Simulation summary

Au ad-cluster of 6 atoms on Al(111), lowest form found, unreacted with the surface
functional: RPBE
remark: the same calculation in r2SCAN+rVV10 missed its lab check; a larger cell may hold a lower, longer shape
energy gain per atom on clustering of isolated adatoms (positive if clustering is favorable): 0.01 eV
E_(N−1) + E_1 − E_N (adsorbed clusters and isolated adatom): 0.01 eV
formation energy per atom relative to the bulk metal: -0.43 eV
E_b = (E_slab + n E_atom − E_cluster/slab)/n: 2.89 eV
energy to split into supported clusters of 4 and 2 atoms: -0.04 eV
energy to split into supported clusters of 3 and 3 atoms: -0.08 eV

4H-SiC (P6_3mc, hexagonal), W interstitial defect (W_i)
functional: DFT-HSE06
remark: a lower state may be missing; this method missed its lab check
minimum stable charge state: 0.00 e

gas-phase dissociative ionization e⁻ + GeMe(OMe)2 → GeMe(OMe)⁺ + OCH3 + 2 e⁻
functional: ωB97M-V//ωB97X-D3(BJ)
remark: not checked against measurements
thermochemical reaction threshold ΔE(0 K): 10.28 eV

gaseous Sn(NH2)4, name: tetraamidotin
functional: ωB97M-V//ωB97X-D3(BJ)
N-centred 2p character of the orbital holding the additional electron in the structurally relaxed anion: 34 %
Sn-centred 5p character of the orbital holding the additional electron in the structurally relaxed anion: 27 %
Sn-centred 5s character of the orbital holding the additional electron in the structurally relaxed anion: 22 %
H-centred 1s character of the orbital holding the additional electron in the structurally relaxed anion: 5 %
fraction of the relaxed anion's excess-electron orbital outside the occupied free-atom shells: 8 %
rms radius of the added electron's orbital at the anion equilibrium geometry: 2.3 Å

α-quartz SiO2, vanadium replacing Si, charge 0, spin 1/2, about C2 symmetry, nucleus: O with 2 Si at 1.61 Å, 3.99 Å from the atom with the most spin, mean of 2 alike
functional: r2SCAN on HSE06 geometries
C_Q(¹⁷O): -5.00 MHz
Voronoi spin population of the atom: -0.001 electrons

MoSi2(110) surface step SiH2F2(a) → SiH2F(a) + F(a) (tetragonal phase, Mo/Si-terminated)
functional: r2SCAN+rVV10//rev-vdW-DF2
remark: not checked against measurements
ΔE_rxn (species adsorbed separately): 0.61 eV

bare Si(100), with buckled dimers (p(2×2)), one impact of a neutral 25 eV Ar atom, incident along the normal, aimed at a point 0.1 Å from the highest Si atom, on a line that passes 0.10 Å from Si at the top and 1.82 Å from Si 1.4 Å below the top, slab at 0 K, depths below the host's highest atom, negative above it
functional: r2SCAN molecular dynamics
remark: one trajectory, not a mean
projectile kinetic energy at 57.2 fs: 0.42 eV
projectile kinetic energy at 98.5 fs: 0.33 eV
projectile kinetic energy at 182.1 fs: 0.37 eV
projectile kinetic energy at 260.1 fs: 0.66 eV
projectile kinetic energy at 323.1 fs: 0.91 eV
projectile kinetic energy at 383.1 fs: 0.92 eV

amorphous indium gallium zinc oxide with an atomic ratio of In:Ga:Zn = 3:1:2, 96 O atoms, defect-free, quenched sample 3
functional: r2SCAN with semicore states
remark: such values missed their lab check; a learned potential made the glass
¹⁷O C_Q magnitude averaged over all sites: 3.20 MHz
mean absolute ¹⁷O quadrupolar coupling constant C_Q over the 36 sites coordinated by 3 metal atoms: 4.52 MHz
mean absolute ¹⁷O quadrupolar coupling constant C_Q over the 60 sites coordinated by 4 metal atoms: 2.40 MHz

a-InGaZnO4 (low density, 4.75 g/cc), O atom (bonded to 2 Ga; to 2 Ga and 1 Zn without the defect; 2.36 Å from the defect) at an O vacancy holding one H (charge +1; as H on metal; the missing O was bonded to 1 In, 2 Ga and 1 Zn; nearest metals Ga at 1.9 Å, Ga at 2.2 Å, In at 2.3 Å, Zn at 2.5 Å and Ga at 3.0 Å)
functional: DFT-r2SCAN
remark: such values missed their lab check; a learned potential made the glass
C_Q (e²qQ/h) of ¹⁷O: -5.78 MHz
η_Q: 0.38

antipolar orthorhombic (Pbca) Hf0.5Zr0.5O2 with Mg on 3.12% of the cation sites and compensating vacancies on 1.56% of the O sites, clamped to the polar phase's (001) plane at 0% biaxial strain, in its own lowest orientation, one quasi-random Zr16Hf15MgO63 cell
functional: r2SCAN+rVV10
effective coordination number around Mg: 5.9
mean bond length of magnesium atoms: 2.132 Å
effective coordination number around Hf: 6.7
mean bond length of hafnium atoms: 2.130 Å
effective coordination number around Zr: 6.8
mean bond length of zirconium atoms: 2.151 Å

the gas-phase reaction ZrEt(NMe2)3 → ZrEt(NMe2)2 + NMe2
functional: a collision-limit estimate on PBE0-D3(BJ)
remark: not checked against measurements
upper bound on log10(k∞/s⁻¹) at 200 °C: -20.0
upper bound on log10(k∞/s⁻¹) at 300 °C: -13.1
upper bound on log10(k∞/s⁻¹) at 400 °C: -8.2

bridged organosilica glass (SiCOH) with 25% CH2 and 75% O bridges (simulated as Si32C16O48H32), reaction Si-C + NH3 → Si-NH2 + H-C of one molecule with one Si-C bond, lowest found in a search over such bonds
functional: r2SCAN+rVV10
remark: barely checked against measurements; the glass is a bond-switching model; probably about 0.2 eV too low, to judge by coupled cluster on molecules
reaction barrier measured from the free molecule and the empty glass: 1.55 eV

gas-phase ion-pair formation e⁻ + InMe(NMe2)2 → In(NMe2)2⁺ + CH3⁻ + e⁻
functional: B2GP-PLYP-D3(BJ)//ωB97X-D3(BJ)
remark: not checked against measurements; a ground state's spin is unsure
thermochemical reaction threshold ΔE(0 K): 8.96 eV

the gas-phase reaction SiF2 → SiF + F
functional: ωB97M(2)//PBE0-D3(BJ)
reaction enthalpy at 298 K: 642.7 kJ mol⁻¹

gas-phase reaction RuO4 + B(OH)(OSiH3)2 → RuO3(OB(OSiH3)2)(OH), second reactant: a molecular model of boron's hydroxyl; surface modeled: silica
functional: PW6B95-D3(BJ)//ωB97X-D3(BJ)
remark: not checked against measurements; a species has a lower, rearranged form
enthalpy of reaction at 298 K: 110.7 kJ mol⁻¹

gaseous CHI, name: iodomethylene
functional: r2SCAN-D4//ωB97X-D3(BJ)
remark: a ground state's spin is unsure
triplet energy relative to the singlet (without ZPE): -0.25 eV